Calculated properties

[MACE-MPA-0 (machine-learned potential)] cubic ordered BaZr₀.₅Ti₀.₅O₃ (Fm-3m) (remark: doubtful: the cell and its end members may not have kept one structure): energy relative to the composition-weighted average of BaZrO₃ and BaTiO₃ in their Pm-3m forms = -2.160 meV per atom